Calculated properties

DFT (PBEsol) predicts that a cluster of 2 Pd atoms on a WSe2 monolayer (unreacted with the surface) (remark: the same calculation in r2SCAN+rVV10 missed its lab check) has an energy of the heaped or upright form less the flat-lying form of 2.27 eV.
ωB97M-V//ωB97X-D3(BJ) gives dissociative electron ionisation of an isolated SiHClBr2 molecule into SiHClBr⁺, atomic bromine and 2 outgoing electrons (remark: not checked against measurements) a 0 K thermochemical threshold energy of 11.52 eV.
RPBE//rev-vdW-DF2 predicts that SiFN(CH3)2 adsorbed on the silicon-terminated (021) face of the C49 polymorph of TiSi2 (a axis shortest, b axis longest) (remark: the same calculation in rev-vdW-DF2 missed its lab check) has a ΔE_f (references: CH4(g), NH3(g), SiH4(g), HF(g), H2(g)) of 0.79 eV.
r2SCAN+rVV10 predicts that a single Sb atom on free-standing graphene with a four-atom hole made by removing one C and the three atoms bonded to it, whose 6 rim atoms each carry one H (remark: not checked against measurements) has an out-of-plane migration barrier through the layer from the landing site of 1.09 eV and a penetration barrier through the sheet from the most stable site of 1.30 eV.
r2SCAN meta-GGA predicts that the 24 Zn atoms in amorphous InGaZnO4 (a-InGaZnO4) (defect-free, quenched sample 4) (remark: not checked against measurements; a learned potential made the glass) has a site-averaged Zn 1s binding energy shift ΔE_B neglecting final-state effects for the 21 atoms with a first coordination shell of 4 O, relative to the overall Zn average of -0.02 eV.
a mean-field microkinetic model on rev-vdW-DF2 (worse than guessing on published processes) predicts that thermal ALD of Ir on Ir(111) using Ir(CH2CHCH2)3 and O2 (doses: 10 Pa for 2 s then 100 Pa for 10 s, with 5 s purges) (remark: this model missed its lab check; the precursor already loosens a ligand as it lands; the model has no sink for the precursor's carbon, so any that stays limits growth; rests on which adsorbates are assumed to crowd each other; the precursor may go on decomposing, so the real window may end far lower; the film may be impure) has a lowest deposition temperature within the ALD window, scanned from 50 to 400 °C of 175 °C.
r2SCAN+rVV10 predicts that the reaction Si-CH3 + HCl → Si-Cl + CH4 of one molecule with one Si-CH3 bond in Si27C18O45H54 model of organosilicate glass (SiCOH) with a methyl-to-silicon ratio of 2:3 (at one 1.84 Å bond picked for a low transition state, with the attacked Si bonded to 3 O and 1 C, and the leaving C to 3 H and 1 Si at angles of 109°, 112° and 112° to the bond, before the molecule comes) (remark: the glass is a bond-switching model) has a Bader charge on the attacked Si atom of 3.16 e and a Bader charge of the leaving carbon of -0.72 e.
scalar-relativistic MP2 predicts that a single gas-phase pair of neutral Ti and Cr atoms (lowest electronic state found, spin-unrestricted) (remark: less sure, as one determinant describes the pair poorly; unlike r2SCAN's) has a N↑ − N↓ at 1.4 Å separation of 0.00, a N↑ − N↓ at 1.5 Å separation of 0.00 and a N↑ − N↓ at 1.6 Å separation of 0.00.
scalar-relativistic r2SCAN predicts that a single gas-phase pair of neutral Cl and Mn atoms (lowest electronic state found, classical scattering by the repulsive part of the potential, Mn striking Cl at rest, by laboratory energy) (remark: not checked against measurements) has a nuclear stopping cross-section ε_n at an incident energy of 255 eV of 373 eV Å², a nuclear stopping cross-section ε_n at an incident energy of 765 eV of 665 eV Å², a nuclear stopping cross-section ε_n at an incident energy of 2550 eV of 1120 eV Å² and a nuclear stopping cross-section ε_n at an incident energy of 7649 eV of 1560 eV Å².
CCSD(T)//ωB97X-D3(BJ) predicts that dissociative electron attachment to gas-phase HCOOH yielding H⁻ and HOCO (parent molecule: formic acid) (remark: not checked against measurements) has a 0 K thermochemical threshold energy of 3.53 eV.
r2SCAN+rVV10//rev-vdW-DF2 predicts that the loss of one H atom from adsorbed CH3CHCH2 to the Rh(111) surface, leaving CH2CHCH2* and H*, at a CO precoverage of 9.9 per nm² (1.01 nm² cell) (remark: not checked against measurements; the slab's lower magnetic state isn't used) has an energy of reaction with all species adsorbed separately of -0.30 eV.
r2SCAN meta-GGA gives B substituting for W in an off-center position in tetragonal WSi2 in I4/mmm, #139 (remark: not checked against measurements) a relative formation energy of B (most stable site = 0) under extreme W-rich conditions, at which a native defect forms at no energy cost of 8.09 eV, a relative formation energy of B (most stable site = 0) under extreme Si-rich conditions, at which a native defect forms at no energy cost of 0.00 eV and a formation energy relative to the most stable B site, at the midpoint of the chemical potential range of 3.96 eV.
a collision-limit estimate on r2SCAN-D4//PBE0-D3(BJ) with Lindemann falloff gives the gas-phase reaction Al(C2H5)2(EtCp) → Al(cyclo[C(CH2)CHCHCHCH])(C2H5)2 + CH3 (remark: not checked against measurements) a log10 of the upper-bound first-order rate constant (s⁻¹) at 300 °C under 100 Pa of N2 of -6.2.
transition-state theory on r2SCAN+rVV10 gives dimethylbis(methylcyclopentadienyl)hafnium adsorbed on a full inhibitor layer of acetylacetone (enol) (bound by Hacac + NH2* → C5H7O2* + NH3; 3.4 per nm²), less one molecule per cell, on a-Si3N4 with an areal density of 4.3 per nm² for NH2 and 4.3 per nm² for NH (1.16 nm² cell, gas at 10 Pa) (remark: not checked against measurements; one patch of a glass that a learned potential made; the slab has a lower form; with estimated vibrations) a log10 of the equilibrium fractional coverage of the molecular (non-dissociated) precursor state at 250 °C, ignoring its reactions of -6.7.
r2SCAN+rVV10 gives atomic Br adsorbed on hydroxylated anatase TiO2(001), with 4.7 terminal OH per nm² (coverage 0.78 per nm²) (remark: the real surface's reconstruction is left out) a net charge of the adsorbed species by Bader partitioning of -0.13 e, a vacuum-level change caused by the adsorbate of 0.34 eV and an absolute value of the Hirshfeld magnetic moment on the adsorbate of 0.75 Bohr magnetons.
DFT (PBEsol) predicts that a supported Pt_3 cluster on Ru(0001) with a quarter-monolayer (2×2) adlayer of hcp-site O (lowest form found, unreacted with the surface) (remark: the same calculation in r2SCAN+rVV10 missed its lab check; rests on an intact structure that is metastable against reacting with the surface) has a detachment energy of one atom to an isolated adatom of 0.74 eV.
spin-polarized r2SCAN+rVV10 on geometries relaxed without spin gives a shorted capacitor of polar (Pca21) Hf0.5Zr0.5O2 (001) between Ti-ended TiN(111) electrodes (8 cation planes thick, ordered alloy, rock-salt TiN strained to fit the film, abrupt single-domain model, polarization counted from cubic fluorite, polarized from bottom to top, with one O vacancy between cation planes 6 and 7 from the bottom, on a site that is threefold in the bulk, one per 79 Å², neutral cell) (remark: not checked against measurements; the film became distorted at an interface) a formation energy of a vacancy with respect to O2 at 0 K, without correction of 6.44 eV.
rev-vdW-DF2 predicts that Hf(HI)NI2 on Hf/N-terminated HfN(100) (remark: this method missed its lab check) has a reaction energy to form it from solid hafnium and gaseous HI, NH3 and H2 of -6.00 eV.
r2SCAN meta-GGA gives polar orthorhombic (Pca21) HfO2 with Ti on 6.25% of the cation sites ((111) film at +1% biaxial strain, one quasi-random Hf30Ti2O64 cell) (remark: not checked against measurements) an average clamped static dielectric constant of 25.1, a through-thickness static dielectric constant at fixed strain of 24.0, an ε_∞ (mean) of 4.82, a static k value along the long a-axis at fixed strain of 21.3, a κ along b (static, fixed strain) of 27.3 and a static dielectric tensor component ε_33 at fixed strain, with 3 along the polar axis c of 26.7.
harmonic transition-state theory on RPBE//rev-vdW-DF2 gives loss of one H atom from adsorbed CH3CHCHC(CH3)O to the surface, forming CH3CCHC(CH3)O* and H*, on Si-terminated CoSi2(111) a log₁₀ of the forward rate constant k_f (s⁻¹) at 200 °C of 8.8, a log₁₀ of the forward rate constant k_f (s⁻¹) at 300 °C of 9.6, a log₁₀ of the forward rate constant k_f (s⁻¹) at 400 °C of 10.2, a common logarithm of the rate constant of the back reaction in s⁻¹ per site, at 300 °C and unit coverages of 10.2 and a log10 of the reaction probability per gas-surface collision at 300 °C of -8.2.
rev-vdW-DF2 on r2SCAN+rVV10 geometries predicts that one CO2 molecule on free-standing pristine hexagonal bilayer SiO2 (remark: r2SCAN+rVV10 missed its lab check on the few such cases measured) has a ΔE_ads in the physisorption well (negative when bound) of -0.152 eV and an energy at the minimum within the aperture relative to the separated gas and sheet of 0.198 eV.
r2SCAN ΔSCF on r2SCAN+rVV10 geometries gives an O atom (in C5MoO5; bonded to C, and to Si of the surface) of reacted Mo(CO)6 (split into C5MoO5 (on Si) and CO (on Si)) on pristine p(2×2)-reconstructed Si(100) with buckled dimers (coverage 0.85 per nm²) (remark: its lab check passed, but had no case like this; other products may be lower) an E_B(O 1s) (adsorbate-free surface E_vac = 0, calibrated to one experimental line) of 538.65 eV.
HSE06 (partly with r2SCAN force constants) + 3- and 4-phonon and isotope scattering gives w-AlN (remark: not checked against measurements) a mean phonon relaxation rate 1/τ (T = 300 K, f = 2 THz) of 3.3 ns⁻¹, a mean phonon relaxation rate 1/τ (T = 300 K, f = 3 THz) of 7.3 ns⁻¹, a mean phonon relaxation rate 1/τ (T = 300 K, f = 4 THz) of 14 ns⁻¹, a mean phonon relaxation rate 1/τ (T = 300 K, f = 6 THz) of 32 ns⁻¹, a mean phonon relaxation rate 1/τ (T = 300 K, f = 8 THz) of 66 ns⁻¹ and a mean phonon relaxation rate 1/τ (T = 300 K, f = 12 THz) of 150 ns⁻¹.
transition-state theory on HSE06-D3(BJ)//r2SCAN+rVV10 gives the reaction O-H* + HfCl4 → O-HfCl3* + HCl on amorphous HfO2 with 6.7 OH per nm² (1.19 nm² cell, gas at 10 Pa) (remark: r2SCAN+rVV10 missed its lab check on sticking probabilities; one patch of a glass that a learned potential made) an activation energy of the reaction from the adsorbed state, from the local Arrhenius slope at 250 °C of 1.15 eV, a base-10 logarithm of the unimolecular rate constant from the adsorbed state in s⁻¹ at 250 °C of 1.4, a log k_b (base 10, backward reaction, s⁻¹) at 250 °C of 10.2 and a log10 γ (γ = reaction probability per collision) at 250 °C of 0.0.
r2SCAN meta-GGA gives the asymmetric 27.8° grain boundary (2 -8 7)/(-10 4 1) (Σ13) in fluorite PtAl2 (remark: not checked against measurements; may depend on the cell's size) a grain boundary energy (γ_gb) of 0.93 J/m^2.
HSE06-D3(BJ)//r2SCAN+rVV10 predicts that MoCl5 adsorbed on a full inhibitor layer of (dimethylamino)trimethylsilane (bound by SiMe3(NMe2) + H* → SiC3H9* + C2H7N; 2.7 per nm²) on model native oxide of W: a-WO3, 4.1 OH nm⁻² (1.46 nm² cell) (remark: not checked against measurements; one patch of a glass that a learned potential made) has a molecular E_ads, negative for exothermic adsorption of -0.64 eV.
r2SCAN-D4//ωB97X-D3(BJ) predicts that the gas-phase dissociation Sn(NEtMe)3 → Sn(NEtMe)2 + NEtMe (remark: not checked against measurements) has a bond dissociation energy D_0 of 0.76 eV.
RPBE//rev-vdW-DF2 predicts that the reaction cyclo[C(CH2)CCHCHCH]* → cyclo[C(CH)CCHCHCH]* + H* on Al/Sc-terminated Al3Sc(111) has an activation energy from the adsorbed reactant of 1.03 eV.
PBE0-D3(BJ)/SMD//B3LYP-D4 gives HF-promoted Si–N hydrolysis of the silicon nitride model cluster Si(NH2)2(OH)-NHSiH3 in water (3 further explicit waters, etchant at 1 mol/L, associative path) (remark: this method missed its lab check; in ωB97M-V/SMD it lies below a neighboring minimum, so is no barrier from that side) a G(TS2) − G(separated reactants) for H transfer at 25 °C of -3.4 kJ/mol.
r2SCAN meta-GGA gives an In atom (bonded to 6 O; 3.65 Å from the defect) at an O vacancy holding one H (charge -1; as H on metal; the missing O was bonded to 3 In and 1 Zn; nearest metals Ga at 1.6 Å, In at 1.7 Å, In at 2.4 Å, Zn at 3.0 Å and In at 3.6 Å) in amorphous InGaZnO_x (In/Ga/Zn molar ratio 2/1/1) (remark: such values missed their lab check, which had only other elements; a learned potential made the glass; metals trap two of the electrons, and in HSE06 such forms are almost never as stable as charge +1) a quadrupole coupling constant C_Q of ¹¹⁵In of -124 MHz and an asymmetry η_Q of the quadrupole coupling tensor of 0.78.
r2SCAN+rVV10 gives layered hexagonal (held flat) GaN with Sr on 8.33% of the cation sites and Zr on 8.33% of the cation sites (stress-free, one quasi-random Ga40Sr4Zr4N48 cell) a Bader charge of Ga (average) of 1.66 e, a Bader charge of Sr (average) of 1.42 e, a Bader charge of Zr (average) of 2.34 e and a Bader charge of N (average) of -1.70 e.
r2SCAN meta-GGA predicts that Ta_{Ni} in cubic NiAl in Pm-3m, #221 (remark: not checked against measurements) has a dissolution energy of Ta with elemental bulk Ta and Ni as reference states of 3.02 eV.